initially clean m-HfO2(-111) carrying 0.8 added HBr per nm², recoil ejection of HfBr from the surface, outward-normal kick to the whole HfBr group incl. shared ligands, 6 Hf-O and 2 Br-Hf bonds to the surface, Hf 2.03 Å below the highest atom, 1.31 nm² cell, 0 K, one trajectory, 22.89 eV recoil | r²SCAN molecular dynamics | gain in potential energy (at 13.3 fs): 1.98 eV | gain in potential energy (at 26.8 fs): 4.46 eV | gain in potential energy (at 40.3 fs): 6.34 eV | gain in potential energy (at 56.8 fs): 8.68 eV | gain in potential energy (at 74.8 fs): 10.22 eV | gain in potential energy (at 94.3 fs): 11.61 eV
densified amorphous SiO2, reaction Si-O + HCl → Si-Cl + H-O of one molecule with one Si-O bond, at one 1.65 Å bond picked for a low product, with the attacked Si bonded to 4 O, and the leaving O to 2 Si at an angle of 123° to the bond | r²SCAN+rVV10 (remark: barely checked against measurements; the glass is a bond-switching model; probably about 0.2 eV too low, to judge by coupled cluster on molecules) | transition-state energy (relative to the free gas and the empty glass): 1.10 eV | activation barrier (from the molecule's lowest state beside the bond): 0.61 eV
gaseous ZnMe2(NCMe), name: (acetonitrile)dimethylzinc | binary-encounter-Bethe (BEB) theory on Hartree-Fock orbitals with an ωB97M-V threshold (remark: this method missed its lab check) | peak total electron-impact ionization cross section: 15.2 Å²
IGZO (InGaZnO4) (P2/m), W(In)-Mg(Zn), Ga and Zn ordered in rows, charge +1, spin 1, on the In site with 6 O at a mean 2.19 Å, about C1 symmetry, nucleus: W with 6 O at 2.02 to 2.12 Å, part of the defect and with the most spin | PBEsol on HSE06 geometries (remark: sensitive to the k-mesh) | net spin on the atom (in its Voronoi cell): 1.321 electrons
2H-molybdenum disulfide, point defect N(S), net magnetization 1 μB (q = 0), 0 μB (q = -1) | DFT-r2SCAN (remark: depends on the cell's size; such values missed their lab check) | emission width at 0 K (electron capture at charge 0): 0.05 eV | emission width at 0 K (hole capture at charge -1): 0.05 eV
clean Mo(110), C atom (in CH3Zn; bonded to 3 H and Zn) of reacted ZnMe2 (split into CH3Zn (on Mo) and CH3 (on Mo)), adsorbed at an areal density of 0.89/nm² | r²SCAN ΔSCF on r²SCAN+rVV10 geometries (remark: its lab check passed, but had no case like this; other products may be lower; a charge-transfer final state, so the main line may lie higher) | core-level C 1s binding energy (from the Fermi level, calibrated to one measured line): 282.88 eV
otherwise clean AlSb(110) surface, reaction Cl* + H* → HCl(g) (recombinative desorption) at two bonded surface atoms (Al-Cl and Sb-H), slab model with a 1.61 nm² lateral cell | transition-state theory on r²SCAN+rVV10 (remark: this method missed its lab check on barriers; the products lie above the transition state) | log10 of the rate constant of crossing the barrier in s⁻¹ (400 °C): 2.7 | log10 of the rate constant of crossing the barrier in s⁻¹ (550 °C): 4.6 | log10 of the rate constant of crossing the barrier in s⁻¹ (700 °C): 6.0
hydroxylated α-Al2O3(1-102) surface with 4.1 terminal and 4.1 bridging OH groups per nm², N atom (bonded to 2 H and C, and to Al of the surface; donating 2 H bonds to O) of intact adsorbed aniline, adsorbed at an areal density of 0.82/nm² | r²SCAN ΔSCF on r²SCAN+rVV10 geometries (remark: not checked against measurements) | core-level N 1s binding-energy shift (relative to N bonded to 2 H and C in gaseous aniline): -0.74 eV | initial-state part of the N 1s shift (relative to N bonded to 2 H and C in gaseous aniline): 0.49 eV | final-state (screening) part of the N 1s shift (relative to N bonded to 2 H and C in gaseous aniline): -1.23 eV